{"formula": "Hf2HgN", "sg": "Cmcm", "xc": "LDA", "magnetic moment per atom [Bohr magnetons per atom]": 0.00}
{"formula": "Pd4As3Se5", "sg": "R3", "xc": "r2SCAN", "magnetic moment per atom [Bohr magnetons per atom]": 0.00}
{"formula": "Na2Pd3Tl", "sg": "R-3m", "xc": "r2SCAN", "magnetic moment per atom [Bohr magnetons per atom]": 0.00}
{"formula": "kravtsovite (PdAg2S)", "xc": "r2SCAN", "magnetic moment per atom [Bohr magnetons per atom]": 0.00}
{"formula": "chalcopyrite AuInSe2", "xc": "r2SCAN", "magnetic moment per atom [Bohr magnetons per atom]": 0.00}
{"formula": "Sr3GaO", "sg": "Pm-3m", "xc": "r2SCAN", "magnetic moment per atom [Bohr magnetons per atom]": 0.00}
{"formula": "half-Heusler ScPtSb", "xc": "r2SCAN", "magnetic moment per atom [Bohr magnetons per atom]": 0.00}
{"formula": "Ca2NiIr3", "sg": "R-3m", "xc": "r2SCAN", "remark": "the magnetic order is undecided", "magnetic moment per atom [Bohr magnetons per atom]": 0.10}
{"formula": "SrNiP", "sg": "P-6m2", "xc": "r2SCAN", "magnetic moment per atom [Bohr magnetons per atom]": 0.00}
{"formula": "Zr6ZnO", "sg": "P-1", "xc": "r2SCAN", "magnetic moment per atom [Bohr magnetons per atom]": 0.00}
{"formula": "InAsO3", "sg": "R-3", "xc": "HSE06+D3", "magnetic moment per atom [Bohr magnetons per atom]": 0.00}
{"formula": "NbW7Se16", "sg": "P-6m2", "xc": "r2SCAN+rVV10", "magnetic moment per atom [Bohr magnetons per atom]": 0.00}
{"formula": "ScCd5", "sg": "Cmmm", "xc": "r2SCAN", "magnetic moment per atom [Bohr magnetons per atom]": 0.00}
{"formula": "Ca3As2", "sg": "R-3c", "xc": "r2SCAN", "magnetic moment per atom [Bohr magnetons per atom]": 0.00}
{"formula": "double perovskite Ba2LuNbO6", "xc": "r2SCAN", "magnetic moment per atom [Bohr magnetons per atom]": 0.00}
{"formula": "G-phase Ta6Co16Si7", "xc": "r2SCAN", "remark": "the magnetic order is undecided", "magnetic moment per atom [Bohr magnetons per atom]": 0.00}
{"formula": "Sm16IrZn7Sb32", "sg": "I-42m", "xc": "r2SCAN+rVV10", "remark": "4f moments left out", "magnetic moment per atom [Bohr magnetons per atom]": 0.00}
{"formula": "RbCuIn6", "sg": "P4/mmm", "xc": "r2SCAN", "magnetic moment per atom [Bohr magnetons per atom]": 0.00}
{"formula": "MnCoAl5", "sg": "Cmcm", "xc": "r2SCAN", "magnetic moment per atom [Bohr magnetons per atom]": 0.00}
{"formula": "Sc2MgN", "sg": "P63/mmc", "xc": "r2SCAN", "magnetic moment per atom [Bohr magnetons per atom]": 0.00}
{"formula": "ErFe2Si2", "sg": "I4/mmm", "xc": "r2SCAN", "remark": "4f moments left out", "magnetic moment per atom [Bohr magnetons per atom]": 1.00}
{"formula": "PdNb2O6", "sg": "C2/c", "xc": "r2SCAN+U+rVV10", "magnetic moment per atom [Bohr magnetons per atom]": 0.00}
{"formula": "Tm2V3Ge4", "sg": "P21/c", "xc": "r2SCAN", "remark": "4f moments left out", "magnetic moment per atom [Bohr magnetons per atom]": 0.00}
{"formula": "LiAgGa2", "sg": "F-43m", "xc": "r2SCAN+rVV10", "magnetic moment per atom [Bohr magnetons per atom]": 0.00}